DFT results

## Si2CGe (P3m1, trigonal)
PBEsol+D3(BJ) results
D(E) averaged from about 0.4 eV below to about 0.4 eV above E_F: 0.177 states/eV per atom

## LaSn2 (P-3m1), on the lattice of SrSn2
SG4 results
remark: without LO-TO splitting
highest phonon wavenumber at q = 0 (without LO–TO splitting): 133 cm^-1

## Y3ScC2Se2 (P3m1, trigonal)
DFT-LDA results
D(E) averaged from about 0.2 eV below to about 0.2 eV above E_F: 0.075 states/eV per atom

## BaNbAuAs2 (I-4m2, tetragonal)
MACE-MPA-0 (machine-learned potential) results
E_form: -0.60 eV atom⁻¹

## In2AlGaS4 (Cm, monoclinic), (010) biaxial strain, ε = -0.5%
r²SCAN results
a-axis lattice constant: 10.93 Å
b-axis length: 6.890 Å
c-axis length: 6.078 Å
density: 3.962 g/cm3
average nearest-neighbor distance: 2.394 Å
shortest bond length from S to its first coordination sphere: 2.221 Å

## Sr3Co2O6 (I4/mmm, tetragonal)
PBEsol+U results
D(E) averaged from about 0.4 eV below to about 0.4 eV above E_F: 0.440 states/eV per atom
electron spin polarization in an energy window around E_F: 35.05 %
largest on-site spin moment: 2.198 Bohr magnetons

## Mg2LaPd2 (I4/mmm, tetragonal)
PET-OMat-S (machine-learned potential) results
K_0: 68 GPa

## ZnCd4S2Se3 (R3m, rhombohedral)
DD-r2SCANH results
calculated minimum direct band gap: 1.963 eV

## Ti3Li (P4/mmm)
LDA (VWN) results
calculated band gap: 0.00 eV

## BiSbNb2O8 (Cm, monoclinic)
optB86b-vdW results
remark: doubtful: it includes the strain energy of another functional's geometry
formation energy referenced to the Cmc21 phases of BiNbO4 and SbNbO4: 17.83 meV per atom

## Sc2RuNi (P4/mmm, tetragonal), at p = 10 GPa
r2SCAN+rVV10 results
remark: doubtful
mean magnitude of the group velocity on the Fermi surface: 4.281 10⁵ m/s

## YSc2InN4 (Cmmm, orthorhombic), (001) biaxial strain, ε = -0.5%
HSE results
calculated band gap: 1.80 eV

## CsCoS2 (Immm)
r²SCAN results
a-axis lattice constant: 5.368 Å
b-axis length: 7.217 Å
c-axis length: 12.15 Å
density: 3.613 g/cm3
average nearest-neighbor distance: 2.540 Å
average distance between Co and its 4 nearest neighbours: 2.220 Å

## BeGeAs2 (I-42d)
HSE results
E_form: -0.26 eV atom⁻¹

## Li10N3Br (P-6m2, hexagonal), (0001) biaxial strain, ε = +2%
GGA-PBEsol results
E(ε) − E(0): 3.073 meV per atom
direction-averaged in-plane stress σ_ip (positive for tension): 2.223 GPa

## WInO4 (Cmmm)
DFT-LDA results
V/N: 11.8 A^3/atom

## WSTe (R3m), +2% biaxial strain in the (0001) plane
rVV10 results
lowest zone-center optical phonon frequency (negative if imaginary): 20.32 cm^-1

## Al4N3As (Pmm2, orthorhombic)
HSE results
calculated band gap: 0.00 eV

## SrZn2GaGe (Imm2, orthorhombic)
GGA-PBEsol results
v_L (polycrystal): 4.313 km s⁻¹
transverse acoustic velocity v_T in polycrystalline form: 2.556 km s⁻¹
θ_D from elastic constants: 312.5 K

## ZrCdGa2 (P4/mmm, tetragonal)
MS-PBEl results
D(E) averaged from about 0.2 eV below to about 0.2 eV above E_F: 0.297 states/eV per atom
mean magnitude of the group velocity on the Fermi surface: 7.793 10⁵ m/s

## silicon(IV) sulfide (Pna21, orthorhombic)
HSE results
calculated minimum direct band gap: 4.309 eV

## SnGe (P-3m1, trigonal)
GGA-PBEsol results
D(E) averaged from about 0.2 eV below to about 0.2 eV above E_F: 0.244 states/eV per atom
mean magnitude of the group velocity on the Fermi surface: 4.469 10⁵ m/s

## MnCo4Ga3 (R-3m, rhombohedral), (0001) biaxial strain, ε = -1.2%
r²SCAN results
lowest zone-center optical phonon frequency (negative if imaginary): 141.7 cm^-1

## Mg3Al2O6 (R3m, rhombohedral)
DFT-LDA results
CBM effective mass: 0.35 m₀